DFT results

Task: estimate the r²SCAN result for InBiBa$_2$O$_6$ in R$\bar{3}$.
Answer: volume 15.2 Å³/atom

Q: What does drift-diffusion with the PBEsol/HSE06 barrier give for NbC/2.2 nm HfO$_2$/0.4 nm SiO$_2$ (cap plane: 1 Al, O-plane vacancies: 3, contact-plane vacancies: 4, 2nd plane: 2 N)?
A: The threshold voltage is 0.580 V and the channel charge is 2.13 10¹²/cm².

Task: estimate the BEEF-vdW result for trigonal cesium yttrium copper phosphide CsYCu₂P₂ in #164.
Answer: net magnetic moment 0.00 μB/atom

Q: What does PBE give for Ga$_5$Sc$_4$Ca in Cmcm?
A: The net magnetic moment is 0.00 μB/atom.

Task: estimate the HSE06, with the vacuum from r2SCAN+rVV10 result for the PbSi$_2$O$_6$(10$\bar{1}$1) surface in P$\bar{3}$1m.
Answer: ionisation energy by HSE06 9.06 eV and electron affinity by HSE06 6.32 eV

Task: estimate the r²SCAN result for thallium bismuth telluride in R$\bar{3}$m.
Answer: volume 35.7 Å³/atom

Q: What does PBE give for the YLa(10$\bar{1}$0) surface in P6$_3$/mmc?
A: The surface energy is 0.85 J/m2.

Q: What does r²SCAN give for GaPt$_2$Lu$_5$ in I4/mcm?
A: The net magnetic moment is 0.00 μB/atom.

Q: What does VASP (RPBE) give for a layer of Ag$_3$Pd on the (111) face of silver (strain −1%, temperature 170 °C)?
A: The d-band centre is -3.70 eV, the lowest exchange energy with the second layer is -0.27 eV, the CO adsorption energy is -0.908 eV, the M-CO stretch of atop CO is 406 cm⁻¹ and the CO coverage is 0.009 ML.

Task: estimate the band alignment in G0W0 (on r2SCAN's bands) result for the W$_2$ZnS$_7$(1 0 0) surface in C2.
Answer: ionisation energy by G0W0 at the most stable face 7.31 eV and electron affinity by G0W0 5.20 eV

Task: estimate the VASP (PBE) result for the Si(111) surface with 2/3 ML of H and 1/3 ML of I at a strain of −1.9%.
Answer: grafting energy -0.248 eV per site, ionisation potential 4.80 eV and electron affinity 4.43 eV

Q: What does our DFT code (rVV10) give for Be-ZIF with F at the 2-position and H at the 4- and 5-positions of the linker?
A: The stiffness under even strain is 9.58 GPa, the static permittivity is 2.09 and the density is 0.964 g/cm³.